First-principles data

Task: estimate the r2SCAN result for the (211) facet of RuAl (No. 221) (15.8 Å slab, relaxed in the 1×1 cell, cut between atomic planes 1.22 Å apart, with Ru and Al outermost on both sides) (remark: r2SCAN probably overstates the clean faces' magnetism).
Answer: work function 4.59 eV

Q: What does PBEsol give for Cu(100) with one in four surface atoms substituted by Sn (remark: the added element's arrangement is assumed)?
A: The work function is 4.51 eV.

Q: What does rev-vdW-DF2 give for the (100) facet of Mo₃Al (No. 223) (outer planes as cut: AlMo2/Mo/AlMo2/Mo at depths of 0.0/1.2/2.5/3.7 Å) (remark: not checked against measurements)?
A: The work function is 4.82 eV.

Q: What does r2SCAN+rVV10//rev-vdW-DF2 give for the (201) facet of PtSi (No. 62) (outer planes as cut: Si/Si/Pt/PtSi at depths of 0.0/0.3/0.6/0.9 Å, axes: 5.7 × 3.6 × 6.0 Å) (remark: not checked against measurements)?
A: The work function is 4.97 eV.
Measurements on PtSi (Pnma) find a work function of 4.97 eV.

Task: estimate the LDA on rescaled PBEsol geometries result for the (7 -1 1) facet of Rh (No. 225) (unreconstructed, vicinal to (100)) (remark: not checked against measurements).
Answer: work function 5.33 eV

Q: What does PBEsol give for Ag(111) under 1.5% of biaxial compression?
A: The work function is 4.66 eV.

Q: What does r2SCAN+rVV10 give for Ir(111) with one in four surface atoms substituted by Pt (remark: the added element's arrangement is assumed)?
A: The work function is 5.57 eV.

Task: estimate the r2SCAN+rVV10 on rescaled PBEsol geometries result for the (1 1 -1) facet of MoSi₂ (C11b structure, unreconstructed, vicinal to (110), third lowest-energy edge termination in PBEsol at midway chemical potentials, whose least coordinated atom is Mo with 5 neighbours, with 1 fewer Si atom per period than the crystal and its terraces would have) (remark: not checked against measurements; run without spin, though a magnetic state lies lower).
Answer: work function 3.65 eV